When C replacing O, plus added H, near the interface of an amorphous HfO2 layer on amorphous InGaZnO4 (6.7 Å from interface 1 on the amorphous InGaZnO4 side) is calculated with HISS (remark: one site in one model; one charge is only metastable; the glass itself may hold the carrier; the passivant doesn't stay bonded at the defect; includes a wider rearrangement of the stack; an unsure charge correction; its depth differs with its charge; the same calculation in HSE06 missed its lab check), the thermodynamic transition level ε(+5/+4) relative to the valence band maximum of amorphous InGaZnO4 is 4.05 eV and the thermodynamic transition level ε(+3/+2) relative to the valence band maximum of amorphous InGaZnO4 is 3.62 eV.
We ran TASK on a Ga vacancy near the interface of amorphous SiO2 on amorphous InGaZnO4 (2.6 Å into the amorphous InGaZnO4 from interface 1) (remark: one site in one model; a metastable level in HSE06; the glass itself may hold the carrier; includes a wider rearrangement of the stack; the same calculation in HSE06 missed its lab check) and found that its thermodynamic transition level ε(0/-1) relative to the valence band maximum of amorphous InGaZnO4 is 0.12 eV, its thermodynamic transition level ε(-1/-2) relative to the valence band maximum of amorphous InGaZnO4 is 0.70 eV and its thermodynamic transition level ε(-2/-3) relative to the valence band maximum of amorphous InGaZnO4 is 0.51 eV.
When C replacing O, plus added F, near the interface of an amorphous Al2O3 layer on amorphous InGaZnO4 (1.2 Å from interface 1 on the amorphous InGaZnO4 side) is calculated with r2SCAN (remark: one site in one model; one charge is only metastable; the glass itself may hold the carrier; a nearby site is lower; a lower state of another sort isn't counted; includes a wider rearrangement of the stack; the same calculation in HSE06 missed its lab check), the thermodynamic transition level ε(+4/+3) relative to the valence band maximum of amorphous InGaZnO4 is -0.03 eV.